Computed values

compound	space group	case	theory	remark	result
cubic OsPdP	F4̄3m	with the lattice vectors of OsPdAs	r2SCAN-L	-	density of states within about 0.2 eV of the Fermi energy 0.479 states/eV per atom; mean carrier speed at the Fermi energy 6.598 10⁵ m/s
tetragonal MgLaGe₂	P4/mmm	-	DFT-PBEsol	-	density of states within about 0.2 eV of the Fermi energy 0.491 states/eV per atom; mean carrier speed at the Fermi energy 6.744 10⁵ m/s; G_VRH 39.03 GPa; VRH-averaged elastic modulus E 97.61 GPa; elastic stiffness c11 104.2 GPa; elastic stiffness c12 34.80 GPa
cubic Ta₂WIr	Fm3̄m	-	rSCAN	doubtful	density of states within about 0.2 eV of the Fermi energy 0.634 states/eV per atom; mean carrier speed at the Fermi energy 4.587 10⁵ m/s
tetragonal V₂CuAl	P4/mmm	-	DFT-PBEsol	-	density of states within about 0.2 eV of the Fermi energy 0.897 states/eV per atom; mean carrier speed at the Fermi energy 3.063 10⁵ m/s; direction-averaged ωp 4.791 eV; unscreened plasma energy in the basal plane 5.546 eV; intraband plasma energy for polarisation parallel to the c axis 2.714 eV; orientationally averaged ρλ figure of merit 8.297 10⁻¹⁶ Ω m²
L12 PtPd₃	-	-1% equibiaxial strain in (001)	SCAN	-	density of states within about 0.2 eV of the Fermi energy 1.710 states/eV per atom; strain energy Es 1.461 meV atom⁻¹; mean in-plane normal stress in the tension-positive convention -1.898 GPa
rhombohedral La₂SbTe	R3̄m	-	DFT-r2SCAN	-	density of states within about 0.2 eV of the Fermi energy 0.464 states/eV per atom; mean carrier speed at the Fermi energy 5.895 10⁵ m/s; direction-averaged ωp 3.935 eV; unscreened plasma energy in the basal plane 3.947 eV; intraband plasma energy for polarisation parallel to the c axis 3.910 eV; orientationally averaged ρλ figure of merit 21.55 10⁻¹⁶ Ω m²
cubic La₇In	Fm3̄m	-	HISS	-	density of states within about 0.2 eV of the Fermi energy 1.172 states/eV per atom; G_VRH 12.17 GPa; VRH-averaged elastic modulus E 31.85 GPa; elastic stiffness c11 34.70 GPa; elastic stiffness c12 24.29 GPa; elastic stiffness c44 21.23 GPa
tetragonal SrMg₂Si₂	I4/mmm	with the lattice vectors of BaMg₂Si₂	SCAN+rVV10	-	density of states within about 0.2 eV of the Fermi energy 0.210 states/eV per atom
hexagonal Zn₂C	P6₃/mmc	-	DFT-HSE06	-	density of states within about 0.2 eV of the Fermi energy 0.275 states/eV per atom
monoclinic SrSb₃	C2/m	-	DFT-PBEsol	-	density of states within about 0.2 eV of the Fermi energy 0.148 states/eV per atom; G_VRH 14.79 GPa; VRH-averaged elastic modulus E 38.77 GPa; νH 0.311; speed of sound (longitudinal, polycrystalline) 3.038 km/s; polycrystalline shear wave velocity 1.592 km/s
CaCuMgSi2	I-4m2	-	MS-PBEl	-	density of states within about 0.2 eV of the Fermi energy 0.200 states/eV per atom
rhombohedral NaAgBr₆	R3̄	-	r2SCAN+SOC	-	density of states within about 0.2 eV of the Fermi energy 0.816 states/eV per atom
monoclinic Si₄GeSn₃	P2	+2.4% axial strain in the [001] direction	DFT-PBEsol	-	density of states within about 0.2 eV of the Fermi energy 0.046 states/eV per atom; strain energy Es 3.420 meV atom⁻¹; uniaxial stress σ (positive in tension) 1.843 GPa
PdNiGe	P4/nmm	+0.5% uniaxial strain along [110]	TASK	-	density of states within about 0.2 eV of the Fermi energy 0.151 states/eV per atom
tetragonal ZrIn₂Al	I4/mmm	with the lattice vectors of ZrIn₂Ga	TPSS	-	density of states within about 0.2 eV of the Fermi energy 0.324 states/eV per atom; mean carrier speed at the Fermi energy 6.598 10⁵ m/s
tetragonal BaMg₄Ge₂Si	P4/mmm	-	SG4	-	density of states within about 0.2 eV of the Fermi energy 0.216 states/eV per atom
trigonal Ga₄NP₂Sb	P3m1	-1% axial strain in the [11̄00] direction	DFT-PBEsol	-	density of states within about 0.2 eV of the Fermi energy 0.147 states/eV per atom; strain energy Es 0.400 meV atom⁻¹; uniaxial stress σ (positive in tension) -0.767 GPa
orthorhombic Zr₅Al	Cmmm	-	DFT-HSE06	doubtful: the average over energy may be far from the value at the Fermi level itself, and can even change the other way	density of states within about 0.2 eV of the Fermi energy 0.868 states/eV per atom
tetragonal MoNiAl₂	P4/mmm	-	r2SCAN+SOC	-	density of states within about 0.2 eV of the Fermi energy 0.393 states/eV per atom
orthorhombic CaAuLi	Imm2	6 GPa	rVV10	-	density of states within about 0.2 eV of the Fermi energy 0.462 states/eV per atom
tetragonal Rb₂PdF₅	P4/mmm	-1.2% equibiaxial strain in (100)	DFT-PBEsol	-	density of states within about 0.2 eV of the Fermi energy 0.063 states/eV per atom; strain energy Es 1.443 meV atom⁻¹; mean in-plane normal stress in the tension-positive convention -1.032 GPa
tetragonal RuRh₂Pt	I4/mmm	-	OFR2	-	density of states within about 0.2 eV of the Fermi energy 1.135 states/eV per atom; mean carrier speed at the Fermi energy 4.625 10⁵ m/s
epsilon1-Cu₃Ge	Pmmn	(001)-plane biaxial strain: +1.5%, cell clamped out of plane	DFT-PBEsol	-	density of states within about 0.2 eV of the Fermi energy 0.277 states/eV per atom; strain energy Es 5.254 meV atom⁻¹; mean in-plane normal stress in the tension-positive convention 4.461 GPa
TiRh5	Cmmm	at 10 GPa	DFT-HSE06	-	density of states within about 0.2 eV of the Fermi energy 0.640 states/eV per atom
orthorhombic Y₂CuGe	Amm2	-	DFT-r2SCAN	-	density of states within about 0.2 eV of the Fermi energy 0.630 states/eV per atom; mean carrier speed at the Fermi energy 2.656 10⁵ m/s
tetragonal Ti₂PdZn	I4/mmm	-	LDA (VWN)+SOC	-	density of states within about 0.2 eV of the Fermi energy 1.098 states/eV per atom; mean carrier speed at the Fermi energy 3.774 10⁵ m/s
alpha-NbPd₃	-	(110)-plane biaxial strain: -1.5%, cell clamped out of plane	DFT-r2SCAN	-	density of states within about 0.2 eV of the Fermi energy 0.437 states/eV per atom; mean carrier speed at the Fermi energy 4.860 10⁵ m/s; strain energy Es 11.30 meV atom⁻¹; mean in-plane normal stress in the tension-positive convention -8.265 GPa
tetragonal Ga₂PN	P4/mmm	+1.2% equibiaxial strain in (001)	OFR2	-	density of states within about 0.2 eV of the Fermi energy 0.453 states/eV per atom; mean carrier speed at the Fermi energy 5.155 10⁵ m/s; strain energy Es 2.864 meV atom⁻¹; mean in-plane normal stress in the tension-positive convention 2.998 GPa
rhombohedral Zr₂Ti₃Al	R3̄m	-	DFT-PBEsol	-	density of states within about 0.2 eV of the Fermi energy 1.646 states/eV per atom; G_VRH 38.00 GPa; VRH-averaged elastic modulus E 102.2 GPa; elastic stiffness c11 149.0 GPa; elastic stiffness c12 96.47 GPa; elastic stiffness c13 74.72 GPa
trigonal CoNiW₂As₄	P3̄m1	-	DFT-HSE06	-	density of states within about 0.2 eV of the Fermi energy 0.262 states/eV per atom; G_VRH 108.2 GPa; VRH-averaged elastic modulus E 273.3 GPa; elastic stiffness c11 304.0 GPa; elastic stiffness c12 122.0 GPa; elastic stiffness c13 137.8 GPa
tetragonal Pt₂CdGa	P4/mmm	-	WC	-	density of states within about 0.2 eV of the Fermi energy 0.330 states/eV per atom; mean carrier speed at the Fermi energy 7.435 10⁵ m/s
ZrIr2In	I4/mmm	-	BLYP	-	density of states within about 0.2 eV of the Fermi energy 0.276 states/eV per atom; mean carrier speed at the Fermi energy 7.555 10⁵ m/s